- gaseous TiCl4(OMe2)⁻, doublet, anion of: tetrachloro(dimethyl ether)titanium: ωB97X-D3(BJ) maximum Hirshfeld atomic spin population for Cl 0.03, Hirshfeld spin population on the dimethyl ether ligand 0.02
- gaseous ScCl3(SMe2)⁺, doublet, cation of: trichloro(dimethyl sulfide)scandium: ωB97X-D3(BJ) maximum Hirshfeld atomic spin population for Cl 0.25, Hirshfeld spin population on the dimethyl sulfide ligand 0.73
- gaseous MoCl4(OMe)⁻, triplet, anion of: tetrachloro(methoxo)molybdenum: ωB97X-D3(BJ) maximum Hirshfeld atomic spin population for Cl 0.10, Hirshfeld spin on the OMe ligand 0.06
- gaseous WCl5(C2H4), name: pentachloro(ethylene)tungsten: ωB97X-D3(BJ) maximum Hirshfeld atomic spin population for Cl 0.09, Hirshfeld spin population on the ethylene ligand 0.03
- gaseous GeCl2(PMe3)⁻, doublet, anion of: dichloro(trimethylphosphine)germanium: ωB97X-D3(BJ) maximum Hirshfeld atomic spin population for Cl 0.06, Hirshfeld α − β electron population of the P(CH₃)₃ ligand 0.15
- gaseous TaCl4(OSiH3)⁺, doublet, cation of: tetrachloro(siloxo)tantalum: ωB97X-D3(BJ) maximum Hirshfeld atomic spin population for Cl 0.50, Hirshfeld spin population on the siloxo ligand 0.00
- gaseous YCl3(SMe2)⁺, doublet, cation of: trichloro(dimethyl sulfide)yttrium: ωB97X-D3(BJ) maximum Hirshfeld atomic spin population for Cl 0.25, Hirshfeld spin population on the dimethyl sulfide ligand 0.73
- gaseous WCl5(OH2)⁻, triplet, anion of: aquapentachlorotungsten: ωB97X-D3(BJ) maximum Hirshfeld atomic spin population for Cl 0.12, Hirshfeld spin population on the aqua ligand 0.02
- gaseous HfCl4(OMe2)⁺, doublet, cation of: tetrachloro(dimethyl ether)hafnium: ωB97X-D3(BJ) maximum Hirshfeld atomic spin population for Cl 0.53, Hirshfeld spin population on the dimethyl ether ligand 0.00
- gaseous ScCl2Br⁺, doublet, cation of: bromodichloroscandium: ωB97X-D3(BJ) maximum Hirshfeld atomic spin population for Cl 0.34, Hirshfeld spin population on the Br atom 0.65
- gaseous TaCl5(py)⁻, doublet, anion of: pentachloro(pyridine)tantalum: ωB97X-D3(BJ) maximum Hirshfeld atomic spin population for Cl 0.07, Hirshfeld spin population on the pyridine ligand 0.06
- gaseous SnCl3(OEt)⁻, doublet, anion of: trichloro(ethoxo)tin: ωB97X-D3(BJ) maximum Hirshfeld atomic spin population for Cl 0.21, Hirshfeld spin population on the ethoxy ligand 0.04
- gaseous AlCl3(OH2)⁺, doublet, cation of: aquatrichloroaluminium: ωB97X-D3(BJ) maximum Hirshfeld atomic spin population for Cl 0.50, Hirshfeld spin population on the aqua ligand 0.0
- gaseous TaCl4(NEtMe)⁺, doublet, cation of: tetrachloro(ethylmethylamido)tantalum: ωB97X-D3(BJ) (remark: the ion is at best metastable) maximum Hirshfeld atomic spin population for Cl 0.06, Hirshfeld spin population on the NEtMe ligand 0.90
- gaseous TaCl5(NCMe)⁺, doublet, cation of: (acetonitrile)pentachlorotantalum: ωB97X-D3(BJ) maximum Hirshfeld atomic spin population for Cl 0.50, Hirshfeld spin population on the acetonitrile ligand 0.00
- gaseous SiCl3(OtBu)⁺, doublet, cation of: (tert-butoxy)trichlorosilane: ωB97X-D3(BJ) maximum Hirshfeld atomic spin population for Cl 0.01, Hirshfeld spin on the OC(CH3)3 fragment 0.96
- gaseous BCl2(NEt2)⁻, doublet, anion of: dichloro(diethylamino)borane: ωB97X-D3(BJ) (remark: the ion is at best metastable) maximum Hirshfeld atomic spin population for Cl 0.11, Hirshfeld spin population on the NEt2 ligand 0.18
- gaseous SnCl3Br⁺, doublet, cation of: bromotrichlorotin: ωB97X-D3(BJ) maximum Hirshfeld atomic spin population for Cl 0.34, Hirshfeld spin population on the Br atom 0.66
- gaseous PCl2(SMe)⁺, doublet, cation of: dichloro(methanethiolato)phosphine: ωB97X-D3(BJ) maximum Hirshfeld atomic spin population for Cl 0.14, Hirshfeld spin population on the methanethiolato ligand 0.30
- gaseous WCl4(NH2)⁻, triplet, anion of: amidotetrachlorotungsten: ωB97X-D3(BJ) maximum Hirshfeld atomic spin population for Cl 0.11, Hirshfeld spin on NH2 0.04
- gaseous ScCl3(NCMe)⁺, doublet, cation of: (acetonitrile)trichloroscandium: ωB97X-D3(BJ) maximum Hirshfeld atomic spin population for Cl 0.50, Hirshfeld spin population on the acetonitrile ligand 0.00
- gaseous WCl5(NCMe), name: (acetonitrile)pentachlorotungsten: ωB97X-D3(BJ) maximum Hirshfeld atomic spin population for Cl 0.08, Hirshfeld spin population on the acetonitrile ligand 0.03
- gaseous AlCl2(OH)⁻, doublet, anion of: dichloro(hydroxo)aluminium: ωB97X-D3(BJ) maximum Hirshfeld atomic spin population for Cl 0.09, Hirshfeld spin density on the hydroxide ligand 0.06
- gaseous GeCl3(acac)⁻, doublet, anion of: (acetylacetonato)trichlorogermane: ωB97X-D3(BJ) maximum Hirshfeld atomic spin population for Cl 0.01, Hirshfeld spin population on the acetylacetonato ligand 0.97